Calculated properties

At the r2SCAN level, Zn5NiO6 (C2/m) (+4.5% shear strain between [100] and [010]) shows a largest spin moment on one atom of 1.658 μB, an energy relative to the unstrained cell of 4.916 meV/atom and a shear stress of 3.642 GPa.
According to r2SCAN, LiRuF6 (P312, #149) (+1.2% (0001) biaxial strain) has a largest spin moment on one atom of 1.833 μB, an energy relative to the unstrained cell of 0.688 meV/atom and a mean in-plane stress, positive in tension of 0.758 GPa.
At the HSE06 level, CaCuF6 (R-3, #148) (+1.6% (0001) biaxial strain) shows a largest spin moment on one atom of 0.579 μB.
At the optB88-vdW level, ZrRuNiMg (F-43m, #216) (same cell size and shape as ZrRuNiIn) (remark: doubtful) shows a largest spin moment on one atom of 0.000 μB.
According to TASK, Mn2Cd2SSe3 (R3m, #160) (remark: not the ground state) has a largest spin moment on one atom of 4.593 μB.
At the HSE06 level, Cr2AlGaS6 (Cm, #8) shows a largest spin moment on one atom of 2.977 μB.
At the TM level, BaV2F6 (P-31m, #162) (remark: not the ground state) shows a largest spin moment on one atom of 2.665 μB.
According to HSE06, InTi2AlSb4 (R3m, #160) has a largest spin moment on one atom of 1.280 μB.